Computed values

rhombohedral Cd2HgZn2S5 (cadmium mercury zinc sulfide) (R3m, no. 160), neutral sulfur-site vacancy (next to 3 Cd and 1 Zn), pure-element reservoirs, 30-atom supercell by SevenNet-0 (machine-learned potential) → E_f 2.48 eV
orthorhombic WRe3O12 (tungsten rhenium oxide) (Pmm2, no. 25), nitrogen replacing oxygen (site 1 of 12), with 8.33% nitrogen by rVV10 → length of lattice vector a 3.797 Å, cell length b 3.788 Å, cell length c 13.93 Å, average distance from the dopant site to its nearest neighbor 1.718 Å, ΔV/V (per-atom volumes) -0.641 %
CaHF (F-43m), (110) surface, 5.8 Å film by DFT-PBEsol → EA 0.87 eV
rhombohedral CHfN3Ti3 (R3m, no. 160), +4.5% biaxial strain in the (0001) plane by vdW-DF-cx → density of states within about 0.4 eV of the Fermi energy 0.369 states/eV per atom
trigonal Nb2S5Se3W2 (P3m1, no. 156), neutral sulfur antisite on the selenium site (site 2 of 3), pure-element reservoirs, 48-atom supercell by r2SCAN+D3(BJ) → E_f -0.60 eV
ScNbH2 (Pmmm), neutral H interstitial, 32-atom cell, from the pure elements by WC (remark: doubtful: it includes the strain energy of another functional's geometry) → E_f -0.87 eV
hcp Zn (P63/mmc), (0001) surface, 10.2 Å film by DFT (LDA) (remark: doubtful) → density of states within about 0.4 eV of the Fermi energy 0.200 states/eV per atom
WS2 (tungsten sulfide), vanadium replacing tungsten in a sheet, sublattice concentration 1/12 by DFT-PBE (remark: doubtful) → total spin moment per cell 0.455 μB, highest spin magnetic moment among all atomic sites 0.085 μB